Calculated properties

gas-phase ion-pair formation e⁻ + ZnEt(OEt) → ZnEt⁺ + OEt⁻ + e⁻; B2GP-PLYP-D3(BJ)//ωB97X-D3(BJ) (remark: not checked against measurements); thermochemical onset at 0 K: 9.01 eV
gas-phase reaction Ga(NCO)3 → Ga(NCO)2 + NCO; a collision-limit estimate on CCSD(T)//PBE0-D3(BJ) (remark: not checked against measurements); log10 of the upper limit to the high-pressure-limit rate constant (s⁻¹) at 200 °C: -27.2; log10 of the upper limit to the high-pressure-limit rate constant (s⁻¹) at 300 °C: -19.1; log10 of the upper limit to the high-pressure-limit rate constant (s⁻¹) at 400 °C: -13.5
reaction SiCl<sub>3</sub>I* → SiCl<sub>3</sub>* + I* on Ru/Si-terminated CsCl-type RuSi(110); harmonic transition-state theory on rev-vdW-DF2 (remark: this method missed its lab check on barriers); log10 k<sub>fwd</sub> (s⁻¹) at 200 °C: 9.6; log10 k<sub>fwd</sub> (s⁻¹) at 300 °C: 10.1; log10 k<sub>fwd</sub> (s⁻¹) at 400 °C: 10.5; log₁₀(k_−1/s⁻¹), reverse step, per site with θ = 1 for each reacting adsorbate, T = 300 °C: -5.1; log10 of the fraction of gas-phase collisions with the surface that lead to reaction at 300 °C: -0.7
the gas-phase dissociative electron attachment e⁻ + Ir(O)H2 → IrH2 + O⁻; r2SCAN-D4//ωB97X-D3(BJ) (remark: not checked against measurements); thermochemical onset at 0 K: 3.46 eV